Computed values

Within r²SCAN, an extra He atom in amorphous W2N (in one cell, at the most stable site, with nearby atoms N 2.14, N 2.26, N 2.38, N 2.45, W 2.57, W 2.82, W 2.85, W 2.86, W 2.95, W 3.23, W 3.23, W 3.27 Å away) (remark: a learned potential made the glass) is found to have a Bader charge of He of -0.06 e, a rough partial volume of He of 2.7 Å³ and a largest displacement of a host atom (one of N) of 0.19 Å. Within HSE, a nearest-neighbor In_{Ga}–Mn_{Ga} pair in gallium nitride GaN (charge +1, spin 3/2, about C1 symmetry, nucleus: Mn with 4 N at 1.86 to 1.93 Å, part of the defect and with the most spin) (remark: transition-metal guests' couplings missed their lab check; the orbital term is left out, and may be large) is found to have an isotropic ⁵⁵Mn hyperfine coupling a of -84.0 MHz and an axial ⁵⁵Mn hyperfine coupling b (A∥ = a + 2b) of -23.4 MHz. Within r²SCAN, an O atom (bonded to 2 Ga and 2 Zn; 3.00 Å from the defect) at an O vacancy holding one H (charge -1; as H on metal; the missing O was bonded to 1 In, 1 Ga and 2 Zn; nearest metals Zn at 1.9 Å, Zn at 2.0 Å, Ga at 2.0 Å, In at 2.2 Å and Zn at 2.8 Å) in a-In–Ga–Zn–O with cation ratio In:Ga:Zn = 1:3:6 (remark: such values missed their lab check; a learned potential made the glass; it may ionize in a larger cell; metals trap two of the electrons, and in HSE06 such forms are almost never as stable as charge +1) is found to have a quadrupole coupling C_Q of ¹⁷O of 3.79 MHz and a field-gradient asymmetry η of 0.46. Within RPBE//rev-vdW-DF2, the reaction Al(CH3)2Cl2* + RuCl3* → Ru(CH3)Cl3* + Al(CH3)Cl2* on the Al/Ru-terminated RuAl(110) surface (remark: a bond is so stretched that an adsorbate may be little more than its pieces; close to its periodic image, so may depend on the cell's size; only an estimate, as no saddle converged) is found to have an activation barrier from the separately adsorbed reactants of 0.14 eV. Cu(CH3C(O)CHC(CH2)O)(acac) adsorbed on Al/Cu-terminated η2-CuAl(001) (axes b < c < a) (acac: acetylacetonate) was studied in rev-vdW-DF2 (remark: this method missed its lab check), where its formation energy (against Cu(s), CH4(g), H2O(g) and H2(g)) equals 6.91 eV. Within harmonic transition-state theory on r2SCAN+rVV10//rev-vdW-DF2, the reaction hfac* → CF3CCHC(CF3)O* + O* on Al/Cu-terminated θ-CuAl2(101) (hfac: hexafluoroacetylacetonate) (remark: the same calculation in rev-vdW-DF2 missed its lab check on barriers; further bonds break past the saddle) is found to have a log10 of the backward rate constant in s⁻¹ (300 °C, per site at unit coverages) of -3.6. An O atom (bonded to 2 In and 1 Ga; 2.93 Å from the defect) at an O vacancy holding one H (charge +1; as H on metal; the missing O was bonded to 2 In and 1 Ga; nearest metals Ga at 1.9 Å, In at 2.7 Å, Ga at 3.0 Å, Ga at 3.2 Å and In at 3.2 Å) in amorphous In-Ga-O with In:Ga = 1:2 was studied in r²SCAN (remark: such values missed their lab check; a learned potential made the glass), where its quadrupole coupling C_Q of ¹⁷O equals 5.96 MHz and its field-gradient asymmetry η equals 0.27. the aqueous oxidation of the Si-Si bond of SiH(OSiH3)(SiH3)-SiH3 (a cluster model of silicon's native oxide) by H2O2 with HCl (3 further explicit waters, etchant at 1 mol/L, its parts already together, one-step oxidation) was studied in LC-ωPBE-D3(BJ)/SMD//B3LYP-D4 (remark: this method missed its lab check), where its Gibbs energy barrier at 25 °C (largest rise from the reactants or any minimum reached first) equals 129.1 kJ/mol and its log10 of the Eyring rate per bond in s⁻¹ (25 °C, 1 mol/L of preassociated etchant) equals -9.8. Within r2SCAN+rVV10, pyridine on the bare NiO(100) surface (molecular adsorbate, areal density 0.73 nm⁻²) (remark: no Hubbard U) is found to have a net Bader charge on the adsorbate of 0.06 e, a vacuum level shift on adsorption of -0.90 eV and a magnitude of the adsorbate's Hirshfeld spin moment of 0.03 μB. Bi diffusion via vacancies in cubic nickel silicide NiSi2 [Fm-3m, no. 225] (substitutional on the Si site, paired with V_Si) was studied in optB86b-vdW on r2SCAN geometries (remark: not checked against measurements), where its solute-vacancy binding energy (positive if they attract) equals 0.87 eV. Within HSE06-D3(BJ)//r2SCAN+rVV10, the reaction O-SiH2Me* + O3 → O-SiHMe(OOOH)* (oxidant's insertion; following O-H* + SiH3Me → O-SiH2Me* + H2; the grafted Si is bonded to one O of the surface) on alpha-cristobalite SiO2 (101) surface, single silanol coverage 4.9 /nm² (1.63 nm² slab cell) (remark: not checked against measurements; one determinant describes ozone poorly) is found to have an activation barrier (from the adsorbed state) of 0.32 eV, a transition-state energy (relative to the separated reactants) of 0.05 eV, a reverse barrier of 3.70 eV and an overall barrier (largest rise from any state to a later one) of 0.32 eV. Au_{Zr} in zircon-type ZrSiO4 (atoms exchanged with reservoirs of the pure elements) was studied in rev-vdW-DF2 with HSE06 band edges (remark: not checked against measurements), where its formation energy with Fermi level in mid gap equals 12.80 eV and its most stable charge with Fermi level in mid gap equals -2 e.